Calculated properties

According to r²SCAN, Li₂IrAl in F4̄3m has a net magnetic moment of 0.00 μB/atom.
According to r²SCAN+rVV10, GdHI₂ in P6₃/mmc has a net magnetic moment of 0.00 μB/atom.